Computed values

compound & system & theory & remark & result \\
\hline
freestanding (112)-oriented tetragonal Hf$_{0.5}$Zr$_{0.5}$O$_2$ (P42/nmc) thin film with a thickness of 8 cation layers & indexed on a 3.6 × 3.6 × 5.2 Å cell, Hf and Zr in alternate planes, with 3 HF taken up on each face per 37 Å² cell & r²SCAN+rVV10 & not checked against measurements; it may have no barrier to the lower form; rough, as the bare film leaves this phase; only metastable & ΔE per adsorbed HF with respect to the clean film (negative when adsorption is favored) -2.057 eV \\
a free-standing (101) film of 12 cation layers cut from polar orthorhombic (Pca21) ZrO2 & polar axis c, 1×2 cell, with 1 × (O²⁻ added on the positive face and O²⁻ taken off on the negative face) per 74 Å² cell & r²SCAN on r²SCAN+rVV10 geometries & not checked against measurements; rough, as the bare film leaves this phase & per-pair energy of adding charges to the surfaces of the bare film (negative means energetically favourable) -1.148 eV \\
isolated slab with 8 metal-atom layers built from bulk ferroelectric Pca21 HfO$_2$ in the (011) orientation & polar axis c, with 2 × (OH⁻ added on the positive face and H⁺ added on the negative face) per 37 Å² cell & LDA on r²SCAN+rVV10 geometries & not checked against measurements; includes the effect of the field from its faces' net charge; it may have no barrier to the lower form; rough, as the bare film leaves this phase; only metastable & H$_2$O uptake energy of the bare film, normalised to the number of charge pairs placed on its faces (negative if favourable) -1.285 eV \\